First-principles data

| Crystal | System | Theory | Remark | Result |
|---|---|---|---|---|
| amorphous In-Ga oxide (In:Ga = 1:2) | O atom (bonded to 1 In and 2 Ga at 1.86 to 2.32 Å), defect-free, quenched sample 6 | LAK on r2SCAN geometries | such values missed their lab check; a learned potential made the glass | C_Q (e²qQ/h) of ¹⁷O -4.41 MHz |
| amorphous InZnO_x (In/Zn = 1/3) | O atom (bonded to 4 Zn; 3.18 Å from the defect) at an O vacancy (charge +2; the missing O was bonded to 1 In and 2 Zn; nearest metals Zn at 2.2 Å, In at 2.2 Å, Zn at 2.2 Å, Zn at 2.5 Å and Zn at 2.8 Å) | DFT-r2SCAN | such values missed their lab check; a learned potential made the glass | C_Q (e²qQ/h) of ¹⁷O -1.52 MHz; η (EFG) 0.52 |